Computed values

HSE06 gives a defect pair of a missing N atom and Be incorporated on the Ga sublattice in wurtzite GaN (P6$_3$mc) (charge +1, spin 1/2, about C3v symmetry, nucleus: Ga with 4 N at 1.93 to 1.98 Å, 3.08 Å from the atom with the most spin, mean of 6 alike) (remark: this charge is never the stable one; rough, as it's sensitive to the k-mesh; the isotropic part lacks core polarization) a principal value of A(⁶⁹Ga) closest to zero of 22.7 MHz, a ⁶⁹Ga principal hyperfine coupling constant (second largest in magnitude) of 23.1 MHz and a ⁶⁹Ga principal hyperfine coupling constant (largest in magnitude) of 27.1 MHz.
HSE06 predicts that Mn incorporated on the Ga sublattice in beta-Ga$_2$O$_3$ (charge -1, spin 5/2, on the Ga site with 6 O at a mean 2.00 Å, about Cs symmetry, nucleus: Ga with 4 O at 1.80 to 1.87 Å, 3.27 Å from the atom with the most spin, mean of 2 alike) (remark: the isotropic part lacks core polarization) has a principal value of A(⁶⁹Ga) closest to zero of 4.96 MHz, a ⁶⁹Ga principal hyperfine coupling constant (second largest in magnitude) of 5.58 MHz and a ⁶⁹Ga principal hyperfine coupling constant (largest in magnitude) of 6.68 MHz.
HSE06 predicts that Re on Ga's site in InGaZnO4 (P2/m) (Ga and Zn ordered in rows, charge +1, spin 3/2, about C1 symmetry, nucleus: Ga with 5 O at 1.85 to 2.21 Å, 3.5 Å from the atom with the most spin) (remark: the isotropic part lacks core polarization) has a principal value of A(⁶⁹Ga) closest to zero of 69.7 MHz, a ⁶⁹Ga principal hyperfine coupling constant (second largest in magnitude) of 69.7 MHz and a ⁶⁹Ga principal hyperfine coupling constant (largest in magnitude) of 77.3 MHz.
HSE06 gives O on P's site next to a vacancy of Ga in zinc-blende GaP (F-43m) (charge -1, spin 1/2, about C1 symmetry, nucleus: Ga with 4 P at 2.36 to 2.41 Å, 5.58 Å from the atom with the most spin) (remark: the isotropic part lacks core polarization) a principal value of A(⁶⁹Ga) closest to zero of 31.4 MHz, a ⁶⁹Ga principal hyperfine coupling constant (second largest in magnitude) of 34.0 MHz and a ⁶⁹Ga principal hyperfine coupling constant (largest in magnitude) of 60.3 MHz.